DFT results

Compound  Case  Method  Remark  ⁶⁷Zn NQCC (C_Q) [MHz]
amorphous InGaZnO4  Zn atom (bonded to 4 O; 2.93 Å from the defect) at an O vacancy (charge 0; the missing O was bonded to 2 In and 2 Ga; nearest metals In at 1.6 Å, Ga at 2.0 Å, Ga at 2.4 Å, In at 2.6 Å and Zn at 2.9 Å)  HSE06 on r²SCAN geometries  such values missed their lab check; a learned potential made the glass  30.7